Simulation summary

When Mn_6/TiN(111)-Ti (clean surface, Ti-terminated) (not reacted with the substrate) is calculated with DFT-PBEsol (remark: the same calculation in r2SCAN+rVV10 missed its lab check; a larger cell may hold a lower, longer shape; the slab's magnetism may be an artefact), the energy of the heaped or upright form less the flat-lying form is 1.12 eV.
We ran DD-RSH-CAM on a substitutional cobalt dopant in diamond (C) and found that its distance from the Co atom to its nearest neighbour, C (charge -2) is 1.78 Å and its displacement of the Co atom from the lattice site (charge -2) is 0.00 Å.
When gold at the zinc position in zincite (ZnO) (charge state -1, off-center Au, free-carrier scattering neglected, defect concentration 1×10²⁰ cm⁻³, directionally averaged) is calculated with HSE06 (partly with r2SCAN force constants) + T-matrix and Boltzmann transport (remark: the same calculation in r2SCAN missed its lab check on dopants that give free carriers; the defect's scattering is probably a little low), the lattice thermal conductivity at 300 K (free paths limited by boundaries to 20 nm) is 8.37 W/(m K), the lattice thermal conductivity at 300 K (free paths limited by boundaries to 100 nm) is 13.4 W/(m K) and the lattice thermal conductivity at 300 K (free paths limited by boundaries to 1000 nm) is 18.5 W/(m K).
When magnesium at the zinc position complexed with a gallium vacancy in InGaZnO4 (indium gallium zinc oxide) in P2/m (Ga and Zn ordered in rows, charge -3, atom: O with 1 Ga at 1.79 Å, 1 Zn at 1.88 Å and 1 Mg at 1.99 Å, 2.0 Å from the defect) is calculated with DFT (r2SCAN), the Bader charge of O (ground state) is -1.33 e and the change in the Bader charge of O (from the perfect crystal) is -0.03 e.
When a C₃≡Si• defect near the nitrided SiO2/4H-SiC interface on the (0001) and (000-1) faces (0.7 Å into the 4H-SiC from interface 1, the Si face, (0001), of 4H-SiC against nitrided SiO2, total charge 0, reaction: Si-H → bare Si + H on a nearby anion) is calculated with HISS (remark: one path at one site in one model; the same calculation in HSE06 missed its lab check), the forward barrier is 3.93 eV, the reverse barrier is 0.21 eV and the reaction energy (final less initial state) is 3.72 eV.
When antimony at the indium position in zinc-blende InP (net charge +2 e) is calculated with hybrid DFT (HSE06), the on-site force constant of Sb (in any direction) is 12.5 eV/Å².
We ran PBEsol on r2SCAN+rVV10 geometries on a free-standing (0001) film of 6 cation layers cut from wurtzite (P63mc) AlN (2×2 cell, with 2 × (NH2⁻ added on the positive face and H⁺ added on the negative face) per 33 Å² cell) (remark: not checked against measurements; unsure, as the film's gap is nearly or fully closed in r2SCAN+rVV10; sensitive to the arrangement of H) and found that its vacuum level at the polarization's positive face minus that at its negative face is -3.26 eV.
We ran CCSD(T)//ωB97X-D3(BJ) on the gas-phase dissociative ionization e⁻ + ZrCpF → ZrF⁺ + Cp + 2 e⁻ (remark: not checked against measurements) and found that its thermochemical threshold energy at 0 K is 11.50 eV.